Within r²SCAN, TiNb2Ni4Pt3 (Cm) is found to have an E_form of -0.56 eV/atom.
Cs2UO4 (I4/mmm) was studied in r²SCAN, where its volume per atom equals 20.7 Å³/atom.